Calculated properties

Ru(0001)-(2×2) with 0.25 ML of O in hcp sites, surface Ru atom (bonded to 9 Ru, and to C of the adsorbate; 1.1 Å below the adsorbate-free surface's top heavy atom) beside reacted W(CO)6 (split into C5O5W (on Ru) and CO (on Ru)), areal coverage of 0.99 per square nanometer by r2SCAN+rVV10 (remark: other products may be lower) => minimum Ru–Ru bond length 2.68 Å, max. Ru-Ru bond distance 2.72 Å, Ru(surface)-C(adsorbate) bond distance 1.89 Å